Compound  Symmetry  System  Method  Result
orthorhombic Pt3Cd3Ga2  Pmm2  +0.8% uniaxial strain along [001]  rev-vdW-DF2  density of states within about 0.2 eV of the Fermi level 0.332 states/eV per atom
Cr2PAs  P-6m2  at 6 GPa  PBE  density of states within about 0.2 eV of the Fermi level 0.729 states/eV per atom; spin polarisation near the Fermi level 16.74 %; largest spin moment on one atom 2.001 μB